Simulation summary

Compound; System; Method; Remark; O 1s binding energy shift without final-state effects, relative to the O average in the defect-free film [eV]; Defect-induced initial-state shift in the O 1s binding energy of the same atom [eV]
amorphous InGaZnO4 quenched at 3 K/ps; "O atom (bonded to 2 Ga and 1 Zn; 2.88 Å from the defect) at an O vacancy (charge +2; the missing O was bonded to 1 In, 1 Ga and 1 Zn; nearest metals Zn at 2.2 Å, Ga at 2.5 Å, In at 2.7 Å, Ga at 3.2 Å and In at 3.4 Å)"; r2SCAN; "not checked against measurements; a learned potential made the glass; without the cell's charged background, about 0.2 eV higher per unit of positive charge; with the core hole its sign may differ"; 0.71; 0.60